Calculated properties

According to DFT-HSE06, a W_Hf center in orthorhombic HfO₂ in Pca2₁ (charge -3, spin 1/2, about C1 symmetry, nucleus: O with 1 W at 2.03 Å and 3 Hf at 2.04 to 2.86 Å, 2.03 Å from the atom with the most spin) (remark: the electron may be partly the host's own; the sign means little, as η is near 1) has a ¹⁷O C_Q of -2.78 MHz and an EFG asymmetry parameter η of 0.91.
According to transition-state theory on RPBE//r2SCAN+rVV10, the ligand transfer F* + AlCl(CH3)2 → Cl* + AlF(CH3)2, which hands Cl to the added Zr atom (originally bonded to 6 F) on β-ZrF₄(100) decorated with a single ZrF₄ unit (1.54 nm^2 surface supercell) (remark: r2SCAN+rVV10 missed its lab check on barriers; a higher saddle may lie on the way; a lower path may exist; the products lie above the transition state; the saddle may be that of another motion) has a log10 k_ads→TS (s⁻¹) at 150 °C, adsorbed state as reactant of 9.1, a log10 k_ads→TS (s⁻¹) at 250 °C, adsorbed state as reactant of 9.8 and a log10 k_ads→TS (s⁻¹) at 350 °C, adsorbed state as reactant of 10.3.
According to G₀W₀@r2SCAN + r2SCAN relaxation energies, a Cu_Al center in YAG (Y₃Al₅O₁₂) (lattice site of multiplicity 16 and Wyckoff letter a, bonded to 6 O, bond lengths averaging 1.92 Å) (remark: less sure for a partly filled d or f shell; the carriers may be the host's own; a charge may not be stable; the host's gap may be too narrow; a doubtful quasiparticle; not converged with the cell's size; not checked against measurements) has an ε(2+/+) − E_v of 0.72 eV.
At the DFT-PBEsol level, monoclinic (P21/c) ZrO2 with La on 6.25% of the cation sites and W on 3.12% of the cation sites (stress-free, one quasi-random Zr29La2WO64 cell) (remark: not checked against measurements) shows a relative energy (polar Pca2_1 phase = 0) of -32.2 meV per formula unit.
At the LC-ωPBE-D3(BJ)/SMD//B3LYP-D4 level, the aqueous cleavage of the Si-B bond of SiH2(OH)-BH3⁻ (a cluster model of boron-doped silicon) by HF2⁻ with NH4⁺ (3 further explicit waters, etchant at 1 mol/L, its parts already together, direct path with no adduct) (remark: this method missed its lab check) shows a Gibbs free energy of association of the separated reactants into the reactant complex at 25 °C of 23.4 kJ/mol, a free energy ΔG at 25 °C of the first activated complex, for transfer of H, taking the separated reactants as zero of 87.5 kJ/mol, a ΔG (separated reactants → intermediate, bond uncleaved, T = 25 °C) of 39.8 kJ/mol and a product-complex free energy at 25 °C, referenced to the free reactants of -84.5 kJ/mol.
According to DFT-PBEsol, the band of the Ru-O stretch of O bonded to Mo and Ru (one mode per cell) at the reacting site after the step MoO2Cl* → MoO2* + Cl* (earlier: MoO2Cl2 dissociates at its bond to Cl) on bare Ru(0001) surface (supercell cross-section 1.0 nm²) (remark: not checked against measurements; the product may have lower forms) has a surface-normal component of the infrared intensity per cell of 5.2 km/mol.
According to DFT-HSE06, tetragonal LaCu₂Si₂ in I4/mmm (remark: not checked against measurements) has an A_FS (sum of spin-up and spin-down) of 20.1 Å⁻², an average Fermi velocity of 9.26 ×10⁵ m/s and a density of states at the Fermi level of 0.242 states/(eV atom).
According to HSE06 ΔSCF on r2SCAN+rVV10 geometries, a surface Zn atom (bonded to 3 O, and to F of the adsorbate; 1.4 Å below the adsorbate-free surface's top heavy atom) beside reacted ClF3 (split into ClF2 (on O and Zn) and F (on Zn)) on hydroxylated (0001) slab of wurtzite ZnO (bridging OH: 5.6 nm⁻²) (adsorbate coverage of 0.92 per nm²) (remark: its lab check passed, but had no case like this; the slab has an unscreened polarization field; the slab's own field lowers the top's lines by roughly 0.2 eV against the substrate's; other products may be lower) has a Zn 2p3/2 BE shift from the substrate signal of 0.46 eV.
According to RPBE, Ni solute atom at a CSL interface of Cu(111) and Ti(0001) (1 solute per 0.66 nm², 4:3 surface unit cell match, twist angle 30°, Ti strain -0.6% and -0.6%) (remark: the same calculation in r2SCAN missed its lab check; an idealized interface, with no sites tried inside the Ti; the conductor would break within itself first) has an effect of solute on work of separation, per solute atom, Rice-Wang (positive = cohesion-enhancing, negative = embrittling), Ti-side fracture surface carrying the solute of 0.00 eV.
According to ωB97M-V//ωB97X-D3(BJ), gaseous SbCl2(NHtBu) (name: (tert-butylamido)dichloroantimony) (remark: the ion is at best metastable) has a ΔE for cation relaxation from the neutral equilibrium structure of -0.64 eV.
At the DFT-HSE06 level, Si substituting for Al near the a-Al₂O₃/a-InGa₃Zn₂O₈ interface (0.3 Å from interface 2 in a-Al₂O₃, coordinated by 4 O) (remark: one site in one model; shallow levels aren't counted) shows a thermodynamically stable charge state for all Fermi levels in the gap of amorphous InGa₃Zn₂O₈ of 1 e.
At the LAK on r2SCAN geometries level, an O atom (bonded to 2 Ga and 1 Zn; 2.53 Å from the defect) at interstitial H (charge -1; as H on metal; nearest metals Zn at 1.7 Å, Ga at 1.7 Å, Ga at 2.6 Å, Ga at 2.6 Å and Ga at 3.3 Å) in gallium zinc oxide (amorphous, 5 Ga per 1 Zn) (remark: such values missed their lab check; a learned potential made the glass; usually not the lowest form at this charge) shows a C_Q(¹⁷O) of 4.70 MHz.
At the r2SCAN+rVV10 level, an O atom (in C3NiO3; bonded to C; one of 3 alike) of the adsorbed product of the step Ni(CO)4 → Ni(CO)3* + CO on α-cristobalite SiO2(101) with 4.9 single silanols per nm² (coverage 0.61 per nm²) (remark: the product may have lower forms) shows an oxygen–carbon bond length of 1.15 angstrom and a z coordinate relative to the highest non-hydrogen atom of the slab without adsorbate of 1.0 angstrom.
According to r2SCAN with semicore states, a Zn atom (bonded to 4 O at 1.93 to 2.02 Å) in amorphous In-Zn oxide (In:Zn = 1:5) (defect-free, quenched sample 3) (remark: such values missed their lab check; a learned potential made the glass) has a ⁶⁷Zn NMR quadrupolar coupling parameter C_Q of -15.4 MHz.
At the rev-vdW-DF2 level, a vertically stacked bilayer of HfSSe over HfSe₂ (HfSSe ordered Se-Hf-S from below) in AbC CbA stacking (atomic planes listed from the bottom, A/B/C for anions, layers strained to share one in-plane unit cell) (remark: not checked against measurements) shows a Δφ (electrostatic potential in vacuum, above minus below) of 50.4 mV.
According to rev-vdW-DF2, the reaction Si3H8* → SiH3SiH2* + SiH3* on Ni/Si-terminated NiSi(111) precovered with 1.9 (EtCp) per nm² (cell cross-section 1.54 nm^2) (remark: this method missed its lab check on clean surfaces' barriers; the barrier may be too high, as the path starts above the reactants' lowest state; the saddle has no imaginary mode on a rigid slab; an earlier saddle may be higher; the clean surface's value is doubtful; the clean surface's cell may differ in width) has a difference in gas-referenced transition-state energy between the covered and clean surfaces (covered − clean) of 0.11 eV.